[r2SCAN] iridium disulfide [P-1]: ΔHf = -0.42 eV per atom [lab value: IrS2 (Pnma): formation enthalpy = -138 kJ/mol]
[r2SCAN] Ta7Si5As6Se [P-4m2]: calculated band gap Eg = 0.00 eV
[r²SCAN+U] Mo6FeY17O36 [P1]: calculated band gap Eg = 1.50 eV
[HSE06] zinc zirconate [R-3]: calculated direct gap Eg^dir = 5.69 eV
[r2SCAN] SnGeO4 [P21/c]: mean atomic volume = 10.7 A^3/atom
[r2SCAN] scandium monocarbide [Pnma]: modulus of rigidity = 103 GPa, elastic modulus (E) = 254 GPa
[r2SCAN] SnGaScSrBaO3 [P4/nmm]: crystal density = 5.55 g/cm³, formation energy with respect to competing phases = 40 meV atom⁻¹, cohesive energy per atom = 5.25 eV per atom, density of states at the Fermi energy = 0.05 per eV per atom
[r2SCAN] Ir4Ca3Ge13 [Pm-3n]: crystal density = 8.24 g/cm³, formation energy with respect to competing phases = 34 meV atom⁻¹, cohesive energy per atom = 4.68 eV per atom, density of states at the Fermi energy = 0.35 per eV per atom
[r2SCAN] potassium tetratitanate [P-3c1]: mean atomic volume = 12.9 A^3/atom
[r2SCAN] nickel triphosphide [Im-3]: crystal density = 4.25 g/cm³, formation energy with respect to competing phases = -6 meV atom⁻¹, cohesive energy per atom = 4.04 eV per atom, density of states at the Fermi energy = 0.48 per eV per atom [lab value: density = 4.212 g/cm³ (x-ray)]
[r2SCAN] Ni6HfSi4 [P-6m2]: spin polarization P of the electric current (P < 0 for minority spin) = 0.00 %, lowest intraband plasma frequency over all polarization directions = 2.92 eV, highest Drude plasma frequency along any direction = 3.57 eV, resistivity scaling figure of merit ρ0 × λ = 15.0 10⁻¹⁶ Ω m², resistivity times electron mean free path along the axis where the product is smallest = 11.5 10⁻¹⁶ Ω m², worst-axis ρλ product = 17.7 10⁻¹⁶ Ω m²
[r2SCAN] Ti3C [R-3m], NSP calculation: crystal density = 4.52 g/cm³, cohesive energy per atom = 5.94 eV per atom, density of states at the Fermi energy = 0.632 per eV per atom
[r2SCAN] ruthenium monoboride [P6_3/mmc]: ΔHf = -0.18 eV per atom
[RPA, on RPBE's structures] (100) SnInRh surface [Fmmm], sites: 2: E_ads^RPA(CO) = -0.89 eV
[r²SCAN+rVV10] Ir2Si3Se3 [R-3]: mean atomic volume = 18.7 A^3/atom
[HSE06] Cu2Pb5SrS7 [P1]: calculated band gap Eg = 1.68 eV
[r2SCAN] Fe2Nb [Fd-3m]: maximum atomic magnetic moment μ_max = 2.50 μB, μ_0M_s = 1.26 T, modulus of the electron spin polarization P(EF) = 47 %, energetic preference for ferromagnetism over the lowest-lying alternative ordering = 18 meV per magnetic atom
[HSE06 with spin-orbit coupling] germanium arsenide [C2/m]: Rashba character of the spin texture around the conduction band minimum in HSE06 = 0.00 %, valence-band-edge valley splitting calculated with HSE06 = 0.000 meV, HSE06 lowest direct band gap minus fundamental band gap, both including spin–orbit coupling = 0.12 eV
[HSEsol] TaCu3Te2Se2 [Cmm2]: calculated band gap Eg = 1.86 eV
[r2SCAN] Ag8PbMg16CdGa6S32 [P1], (011) surface (remark: perhaps lowered by a distortion): specific surface energy = 0.53 J/m²
[the study of doping limits (r²SCAN, against HSE06's band edges)] sodium beryllate [Ibam]: p-type Fermi level limit above Ev = 0.22 eV, n-type dopability limit below the conduction-band minimum (CBM) = 1.57 eV
[r2SCAN] Sr4W3S7 [Fm-3m]: ΔHf = -1.49 eV per atom
[HSE06] Pt2IrZrSc2Sb3 [Imm2]: calculated band gap Eg = 1.31 eV
[r2SCAN] Nd2Sr2O5 [R-3m]: crystal density = 6.11 g/cm³, formation energy with respect to competing phases = 17 meV atom⁻¹
[r2SCAN] Sn2Ir [Fm-3m]: calculated band gap Eg = 0.00 eV [lab value: band gap = 0 eV (a metal, no gap)]
[r2SCAN] Hf2CS2 [P-3m1], (0001) surface, slab: large: Cl adsorption energy (r2SCAN) = 1.22 eV
[r²SCAN+rVV10] CdRb2Br2F2 [I4/mmm]: ΔHf = -2.24 eV per atom
[r2SCAN] (001) SnMgK2 surface [P2_1/m]: specific surface energy = 0.21 J/m²
[HSE06] Al2GeO5 [Cc]: mean atomic volume = 9.0 A^3/atom
[r2SCAN] Cu2Li4SbP [Pmn2_1]: crystal density = 3.34 g/cm³, formation energy with respect to competing phases = 141 meV atom⁻¹, cohesive energy per atom = 2.94 eV per atom
[r2SCAN] (1-12) TaIr2HfSr4O12 surface [P-1]: work function = 4.57 eV
[PBEsol] (112) NiZr4Ge surface [I422], NSP calculation: specific surface energy = 1.92 J/m²